Relaxed structures from a DFT study of the etch step (*N)2(*NH)Si(OH) + HF(g) + HF(g) → (*N)2SiF(OH)···*NH2 + HF(g) (HF adding across the Si-N back bond (to *NH), with a second HF as the proton's relay) on β-Si3N4(0001) with 6.0 OH and 6.0 NH per nm²

They can include metastable forms, forms that only their symmetry keeps from distorting, and reference structures, such as a clean host or a free molecule. Many lattices were held, and may come from another functional. Learned potentials proposed many of the starting structures, and made any amorphous part.

A slab (2 F, 38 H, 60 N, 9 O and 45 Si atoms), relaxed in r2SCAN+rVV10 with the first 60 atoms held:
154
Lattice="13.1581 0 0 -6.5791 11.3953 0 0 0 25" pbc="T T F"
H 10.907 0.976 6
H 6.859 1.361 6
H 1.971 1.461 6
H 4.328 4.775 6
H 0.28 5.159 6
H 8.55 5.26 6
H -2.251 8.573 6
H 6.859 8.958 6
H 1.971 9.058 6
H 4.546 1.866 6.36
H -0.657 2.727 6.36
H 9.269 3.005 6.359
H -2.033 5.664 6.36
H 5.922 6.525 6.36
H 2.689 6.803 6.359
H 4.546 9.463 6.36
H -0.657 10.323 6.36
H -3.89 10.602 6.359
N 8.772 0 7.197
Si 10.487 0.212 7.197
Si 7.731 1.379 7.197
Si 1.52 2.207 7.197
N -0.203 2.392 7.197
N 4.609 2.426 7.197
N 8.752 2.779 7.197
N 2.193 3.798 7.197
Si 3.908 4.011 7.197
Si 1.152 5.177 7.197
Si 8.099 6.006 7.197
N -1.97 6.225 7.197
N 6.376 6.191 7.197
N 2.173 6.577 7.197
N -4.386 7.597 7.197
Si -2.672 7.809 7.197
Si 7.731 8.975 7.197
Si 1.52 9.804 7.197
N -0.203 9.989 7.197
N 4.609 10.023 7.197
N -4.406 10.375 7.197
N 4.386 0 8.649
N 10.985 1.02 8.649
N 1.97 1.372 8.649
N 6.783 1.406 8.649
Si 5.059 1.591 8.649
Si -1.152 2.42 8.649
Si 9.251 3.586 8.649
N -2.193 3.799 8.649
N 4.406 4.818 8.649
N 0.203 5.205 8.649
N 8.549 5.171 8.649
Si -1.52 5.389 8.649
Si 5.427 6.218 8.649
Si 2.672 7.384 8.649
N 4.386 7.597 8.649
N -2.173 8.617 8.649
N 1.97 8.969 8.649
N 6.782 9.003 8.649
Si 5.059 9.188 8.649
Si -1.152 10.017 8.649
Si -3.908 11.183 8.649
N 8.772 0 10.12
Si 10.49 0.194 10.096
Si 7.738 1.389 10.099
Si 1.52 2.211 10.098
N -0.214 2.406 10.107
N 4.609 2.408 10.098
N 8.769 2.788 10.098
N 2.196 3.8 10.111
Si 3.918 3.999 10.095
Si 1.165 5.19 10.092
Si 8.082 6.008 10.097
N -1.964 6.208 10.097
N 6.358 6.189 10.099
N 2.182 6.592 10.103
N -4.381 7.591 10.104
Si -2.666 7.798 10.098
Si 7.738 8.976 10.099
Si 1.501 9.804 10.101
N -0.222 9.999 10.098
N 4.619 10.009 10.103
N -4.403 10.387 10.097
N 6.792 1.433 11.546
Si -1.205 2.417 11.517
N 4.417 4.795 11.545
N 0.214 5.197 11.541
N 8.514 5.168 11.545
N -2.157 8.59 11.544
N 6.799 8.969 11.539
N 10.982 1.012 11.55
N 1.948 1.377 11.551
Si 5.071 1.581 11.561
Si 9.228 3.604 11.565
Si -1.506 5.401 11.562
Si 5.416 6.209 11.566
Si 2.668 7.412 11.568
N 1.939 8.973 11.55
Si 5.088 9.185 11.571
Si -1.168 10.002 11.566
Si -3.922 11.181 11.57
N 4.379 -0.001 11.655
N -2.198 3.807 11.668
N 4.385 7.596 11.659
N 4.581 10.075 12.931
N -4.436 10.309 12.933
Si 10.453 0.211 13.014
Si 7.72 1.357 13.014
Si 1.619 2.188 13.035
N -0.185 2.398 13.034
N 4.547 2.444 12.959
N 8.751 2.729 12.966
Si 3.885 4.025 13.003
Si 1.155 5.168 12.999
Si 8.115 6.011 13.016
N -2.003 6.25 12.969
N 6.407 6.207 12.978
N 2.164 6.539 12.97
Si -2.694 7.832 13.017
Si 7.721 8.939 13.019
Si 1.538 9.807 13.025
N -0.166 10.015 12.962
N 8.759 0.001 13.129
N 2.179 3.798 13.096
N 8.777 7.579 13.104
H -0.667 1.683 13.636
H 9.515 2.646 13.637
H -0.386 3.261 13.571
H -2.489 5.632 13.624
H -0.489 10.697 13.649
H 4.157 1.822 13.669
H 2.916 6.476 13.657
H 6.101 6.912 13.652
H 4.614 9.536 13.791
H -3.885 10.493 13.766
O 10.982 1.163 14.228
H -0.584 5.691 14.23
O 6.752 1.32 14.327
O 2.07 1.399 14.349
H 6.057 1.994 14.308
H 8.441 4.237 14.268
O 4.313 4.884 14.319
O 0.147 5.048 14.282
H 5.23 5.201 14.267
O 8.653 5.183 14.315
H 1.807 8.065 14.337
O -2.237 8.667 14.335
O 6.742 8.879 14.311
H -1.315 8.964 14.292
O 2.026 9.007 14.353
H 1.464 0.733 14.805
H 6.781 9.718 14.845
H 11.11 0.802 15.165
F -6.102 11.175 15.418
H 12.568 0.054 16.083
F 11.629 0.272 16.449

A slab (2 F, 38 H, 60 N, 9 O and 45 Si atoms), relaxed in r2SCAN+rVV10 with the first 60 atoms held:
154
Lattice="13.1581 0 0 -6.5791 11.3953 0 0 0 25" pbc="T T F"
H 10.907 0.976 6
H 6.859 1.361 6
H 1.971 1.461 6
H 4.328 4.775 6
H 0.28 5.159 6
H 8.55 5.26 6
H -2.251 8.573 6
H 6.859 8.958 6
H 1.971 9.058 6
H 4.546 1.866 6.36
H -0.657 2.727 6.36
H 9.269 3.005 6.359
H -2.033 5.664 6.36
H 5.922 6.525 6.36
H 2.689 6.803 6.359
H 4.546 9.463 6.36
H -0.657 10.323 6.36
H -3.89 10.602 6.359
N 8.772 0 7.197
Si 10.487 0.212 7.197
Si 7.731 1.379 7.197
Si 1.52 2.207 7.197
N -0.203 2.392 7.197
N 4.609 2.426 7.197
N 8.752 2.779 7.197
N 2.193 3.798 7.197
Si 3.908 4.011 7.197
Si 1.152 5.177 7.197
Si 8.099 6.006 7.197
N -1.97 6.225 7.197
N 6.376 6.191 7.197
N 2.173 6.577 7.197
N -4.386 7.597 7.197
Si -2.672 7.809 7.197
Si 7.731 8.975 7.197
Si 1.52 9.804 7.197
N -0.203 9.989 7.197
N 4.609 10.023 7.197
N -4.406 10.375 7.197
N 4.386 0 8.649
N 10.985 1.02 8.649
N 1.97 1.372 8.649
N 6.783 1.406 8.649
Si 5.059 1.591 8.649
Si -1.152 2.42 8.649
Si 9.251 3.586 8.649
N -2.193 3.799 8.649
N 4.406 4.818 8.649
N 0.203 5.205 8.649
N 8.549 5.171 8.649
Si -1.52 5.389 8.649
Si 5.427 6.218 8.649
Si 2.672 7.384 8.649
N 4.386 7.597 8.649
N -2.173 8.617 8.649
N 1.97 8.969 8.649
N 6.782 9.003 8.649
Si 5.059 9.188 8.649
Si -1.152 10.017 8.649
Si -3.908 11.183 8.649
N 8.77 0.002 10.115
Si 10.488 0.197 10.098
Si 7.736 1.39 10.099
Si 1.522 2.214 10.093
N -0.214 2.402 10.108
N 4.607 2.407 10.098
N 8.77 2.789 10.1
N 2.196 3.803 10.108
Si 3.918 3.999 10.094
Si 1.165 5.192 10.092
Si 8.086 6.007 10.096
N -1.963 6.207 10.098
N 6.362 6.19 10.095
N 2.183 6.593 10.104
N -4.38 7.591 10.106
Si -2.665 7.798 10.098
Si 7.737 8.974 10.099
Si 1.501 9.807 10.1
N -0.223 10 10.099
N 4.617 10.011 10.102
N -4.406 10.387 10.101
N 1.966 1.384 11.542
N 6.788 1.435 11.544
Si -1.205 2.409 11.52
N 4.421 4.8 11.538
N 0.215 5.2 11.542
N 8.528 5.17 11.542
N -2.161 8.593 11.544
N 1.943 8.977 11.548
N 6.794 8.96 11.538
N 10.973 1.015 11.554
Si 5.066 1.581 11.562
Si 9.235 3.602 11.567
Si -1.504 5.401 11.564
Si 5.422 6.212 11.561
Si 2.67 7.417 11.567
Si 5.084 9.189 11.57
Si -1.168 10.003 11.567
Si -3.928 11.177 11.577
N -2.19 3.804 11.677
N 4.387 7.596 11.657
N -2.206 11.392 11.664
N 4.592 10.087 12.929
N -4.473 10.319 12.946
Si 10.449 0.212 13.029
Si 7.718 1.358 13.01
Si 1.662 2.216 13.011
N -0.155 2.378 13.026
N 4.542 2.453 12.955
N 8.749 2.731 12.968
Si 3.898 4.041 13.001
Si 1.153 5.182 12.999
Si 8.122 6.01 13.012
N 6.414 6.192 12.971
N -1.998 6.253 12.97
N 2.159 6.555 12.973
Si -2.69 7.835 13.019
Si 7.707 8.928 13.018
Si 1.539 9.81 13.023
N -0.167 10.011 12.961
N 8.753 0.003 13.109
N 2.193 3.826 13.086
N -4.377 7.582 13.109
H -0.5 1.591 13.598
H -0.396 3.194 13.614
H -2.48 5.637 13.628
H 6.125 6.921 13.63
H 4.187 1.838 13.687
H 9.503 2.656 13.652
H 2.912 6.491 13.66
H -0.491 10.69 13.651
H 4.738 9.58 13.797
H -3.956 10.549 13.789
H 5.244 5.226 14.249
H -0.578 5.687 14.247
O 6.652 8.791 14.244
O 10.902 1.118 14.301
O 6.754 1.318 14.327
O 2.106 1.403 14.322
H 6.081 2.012 14.334
H 8.44 4.245 14.28
O 4.331 4.896 14.317
O 0.154 5.046 14.286
O 8.662 5.188 14.316
H 1.808 8.076 14.343
O -2.235 8.668 14.338
H -1.313 8.963 14.299
O 2.023 9.018 14.357
H 11.644 0.827 14.901
H 1.35 1.026 14.86
H 6.868 9.155 15.142
F -0.041 0.605 15.377
H 6.839 10.878 16.069
F 7.1 9.987 16.447
